Calculated properties

With PBEsol (partly with r2SCAN force constants) + Boltzmann transport (3- and 4-phonon and isotope scattering), we obtain for 3C-SiC (F-43m) (300 K, relaxation-time approximation) a MFP at the 10% point of the phonon thermal conductivity accumulation function of 77 nm, a MFP at the 50% point of the phonon thermal conductivity accumulation function of 570 nm and a MFP at the 90% point of the phonon thermal conductivity accumulation function of 13000 nm.